{"formula": "BN", "sg": "F-43m", "case": "Fe on B's site, charge -2, 3 unpaired electrons, no free-carrier scattering, 1e20 defects/cm³", "xc": "PBEsol (partly with r2SCAN force constants) + T-matrix and Boltzmann transport", "remark": "the same calculation in r2SCAN missed its lab check on dopants that give free carriers; the defect's scattering is probably a little low; leaves out scattering by the defect's spin or reorientation; from a small supercell, whose images affect the defect strongly", "mean defect-induced phonon scattering rate at 3 THz [ns⁻¹]": 0.70, "mean defect-induced phonon scattering rate at 4 THz [ns⁻¹]": 3.5, "mean defect-induced phonon scattering rate at 6 THz [ns⁻¹]": 380, "mean defect-induced phonon scattering rate at 8 THz [ns⁻¹]": 100, "mean defect-induced phonon scattering rate at 12 THz [ns⁻¹]": 92, "mean defect-induced phonon scattering rate at 16 THz [ns⁻¹]": 160}
{"formula": "monoclinic gallium oxide", "case": "substitutional gold impurity at the gallium site (Au_Ga), neutral defects on octahedrally coordinated Ga sites at 1×10²⁰ cm⁻³", "xc": "PBEsol (partly with r2SCAN force constants) + T-matrix and Boltzmann transport", "remark": "the same calculation in r2SCAN missed its lab check", "mean defect-induced phonon scattering rate at 1.5 THz [ns⁻¹]": 4.4, "mean defect-induced phonon scattering rate at 2 THz [ns⁻¹]": 22, "mean defect-induced phonon scattering rate at 3 THz [ns⁻¹]": 100, "mean defect-induced phonon scattering rate at 4 THz [ns⁻¹]": 74, "mean defect-induced phonon scattering rate at 6 THz [ns⁻¹]": 75}
{"formula": "alpha-alumina", "case": "substitutional carbon impurity at the aluminum site (C_Al), -1 charge state, 1 × 10²⁰ defects per cm³, excluding phonon scattering by free carriers", "xc": "PBEsol (partly with r2SCAN force constants) + T-matrix and Boltzmann transport", "remark": "the same calculation in r2SCAN missed its lab check on dopants that give free carriers; the defect's scattering is probably a little low", "mean defect-induced phonon scattering rate at 2 THz [ns⁻¹]": 0.96, "mean defect-induced phonon scattering rate at 3 THz [ns⁻¹]": 5.2, "mean defect-induced phonon scattering rate at 4 THz [ns⁻¹]": 21, "mean defect-induced phonon scattering rate at 6 THz [ns⁻¹]": 180, "mean defect-induced phonon scattering rate at 8 THz [ns⁻¹]": 160, "mean defect-induced phonon scattering rate at 12 THz [ns⁻¹]": 190}
{"formula": "w-aluminum nitride", "case": "substitutional iron impurity at the aluminum site (Fe_Al), q = +2, S = 3/2, without phonon–carrier scattering, n_def = 1×10²⁰ cm⁻³", "xc": "r2SCAN + T-matrix and Boltzmann transport", "remark": "this method missed its lab check on dopants that give free carriers; the defect's scattering is probably a little low; leaves out scattering by the defect's spin or reorientation; rough, as its electronic state depends on the k-points; the force constants are rough", "mean defect-induced phonon scattering rate at 2 THz [ns⁻¹]": 2.6, "mean defect-induced phonon scattering rate at 3 THz [ns⁻¹]": 17, "mean defect-induced phonon scattering rate at 4 THz [ns⁻¹]": 68, "mean defect-induced phonon scattering rate at 6 THz [ns⁻¹]": 190, "mean defect-induced phonon scattering rate at 8 THz [ns⁻¹]": 120, "mean defect-induced phonon scattering rate at 12 THz [ns⁻¹]": 180}